## (101)-oriented alpha-cristobalite SiO<sub>2</sub> with 4.9 Q3 Si-OH surface sites per nm², band of the Si-O stretch of OH bonded to Ru and Si (one mode per cell) at the reacting site before the step O-Ru(EtCp)* + N2H4 → O-Ru(NHNH2)* + EtCpH (earlier: Ru(EtCp)(dmpd) binds at O-H and loses dmpd as Hdmpd; dmpd = 2,4-dimethylpentadienyl), supercell cross-section 1.6 nm²
GGA-PBEsol results
remark: not checked against measurements; another conformer than in r2SCAN+rVV10
infrared intensity per cell for polarization perpendicular to the surface: 57 km/mol